Compound  Space group  System  Functional  Result
monoclinic Ta2Ti3C4  C2/m  -  phonons alone in r²SCAN, at 300 K  electron mean free path λ at 300 K (r2SCAN) 7.7 nm
monoclinic ZrAg2F7  C2/c  -  HSE06  calculated energy gap 0.8 eV
Nb2CuAl3  R-3m  (11-23) surface  r²SCAN+rVV10  surface formation energy 2.5 J m⁻²
ullmannite-type IrSbSe  -  -  HSE06  HSE06 BTE lattice thermal conductivity κL in the best-conducting direction at 300 K 21.21 W/mK
langasite-type HfGa5La3O14  -  -  HSE06  mean atomic volume 13 Å^3/atom
orthorhombic Y2BaS4  Pnma  -  evGW0 from r²SCAN  minimum direct band gap (evGW0) 3.49 eV
tetragonal Ni4ErP2  P42/mnm  (211) surface plane, no spin  r2SCAN  surface formation energy 1.7 J m⁻²
rhombohedral ZnCd4Se5  R3m  -  HSE06+D3  calculated min. direct gap 1.63 eV; calculated Eg^SOC 1.49 eV; ρ 5.68 g/cm^3; E_hull (compound itself excluded from the hull) 16 meV atom⁻¹